(100)-oriented Cu$_{2}$O carrying 5.6 OH/nm² in bridge sites (simulating copper's native oxide) relative to an amorphous SiO$_{2}$ substrate carrying 4.1 OH/nm², initial uptake of tricarbonyl(trimethylenemethane)ruthenium after the inhibitor aniline (100 Pa; a layer with a one-molecule gap in each cell wherever it stays), 10 Pa precursor partial pressure; transition-state theory on r2SCAN+rVV10 (no better than guessing on published processes) (remark: this method missed its lab check on sticking probabilities; first steps on ideal surfaces, not a film's selectivity; one patch of a glass that a learned potential made; the reference surface relaxed to a lower form; the slab has a lower form; this approach missed its lab check on selectivity; uptake on oxidised Cu is rough); base-10 logarithm of the oxidized-Cu-to-SiO$_{2}$ uptake rate ratio at 150 °C: -11.6